otherwise H-saturated Si(001)(2×1), reaction SiH3Cl(g) → SiH3* + Cl* (dissociative adsorption) at the two atoms of one dimer (bare Ge and bare Ge), A = 2.36 nm² per surface cell
functional: r2SCAN+rVV10
TS distance between the Si and Ge atoms that become bonded: 2.83 Å
TS distance between the Cl and Ge atoms that become bonded: 2.43 Å
R(Si-Cl) in the transition-state geometry, bond broken: 2.29 Å
lower bound on the magnitude of the imaginary frequency at the transition state: 156 1/cm

WSi2 [I4/mmm, No. 139], C11b-type, uniaxial deformation normal to the (100) plane, zero transverse strain
functional: r2SCAN
remark: past the first instability in r2SCAN
true stress σ at a tensile strain of 18%: 45.9 GPa
true stress σ at a tensile strain of 21%: 46.8 GPa
true stress σ at a tensile strain of 24%: 46.4 GPa
true stress σ at a tensile strain of 27%: 45.4 GPa

reaction tmeda* → CH3N(CH3)CH2CHN(CH3)CH3* + H* on Al/Ni-terminated NiAl(110), tmeda: tetramethylethylenediamine
functional: RPBE//rev-vdW-DF2
remark: the reactant is unbound in this method, so this means little
ETS − EIS, with the adsorbed reactant as initial state: 1.33 eV

gas-phase dissociative electron attachment e⁻ + SiMe3(nBu) → SiMe3⁻ + nBu
functional: B2GP-PLYP-D3(BJ)//ωB97X-D3(BJ)
remark: not checked against measurements
0 K thermochemical limit for the reaction: 2.97 eV

Mo_Ru in a-Ru50Ta50, mean across local environments, one per site
functional: r2SCAN
remark: not checked against measurements; a learned potential made the glass; only 2 sites gave a value; sites were chosen for an easy hop of the host's atom
impurity–vacancy binding energy with a neighboring V_Ru (positive values mean attraction): -0.11 eV
energy barrier for hopping into an adjacent Ru vacancy: 0.46 eV

amorphous multicomponent oxide with In, Ga and Zn cations in a mole ratio of 1:3:2, O atom (bonded to 2 Ga and 1 Zn; 2.60 Å from the defect) at an O vacancy holding two H (charge 0; as two H on metals; the missing O was bonded to 1 In, 1 Ga and 2 Zn; nearest metals Zn at 1.7 Å, Ga at 1.9 Å, Zn at 2.3 Å, In at 2.4 Å and Zn at 3.5 Å)
functional: HSE06 on r2SCAN geometries
remark: such values missed their lab check; a learned potential made the glass
¹⁷O quadrupolar coupling constant C_Q: 5.13 MHz

amorphous gallium zinc oxide with an atomic Ga:Zn ratio of 5:1, O atom (neighbours Ga at 1.82 Å (which has 4 O), Ga at 1.83 Å (4 O), Zn at 2.11 Å (5 O); 2.65 Å from the defect) at an O vacancy (charge +2; the missing O was bonded to 3 Ga; nearest metals Ga at 2.3 Å, Ga at 2.3 Å, Ga at 2.6 Å, Ga at 2.8 Å and Ga at 3.5 Å)
functional: r2SCAN
remark: such values missed their lab check; a learned potential made the glass
¹⁷O quadrupolar coupling constant C_Q: 5.35 MHz
EFG asymmetry parameter η: 0.65

bare CoSi2(111), ending in a Si-Co-Si trilayer, C atom (in C6H16NSi; bonded to 3 H and C; one of 4 alike) of reacted SiH3(NiPr2) (split into C6H16NSi (on Co and Si) and H (on Co and Si)), coverage 0.91 per nm²
functional: r2SCAN+rVV10
remark: other products may be lower
r(C-H): 1.09 Å
internuclear distance of the carbon-carbon bond: 1.53 Å
vertical offset Δz from the highest non-H atom of the pre-adsorption surface: 2.9 Å